Calculated properties

CdZnS2 [P3m1]; GW (G0W0 from PBEsol) (remark: doubtful: differences from other cells or methods may come from unequal k-meshes, smearings or other settings); theoretical band gap: 2.4 eV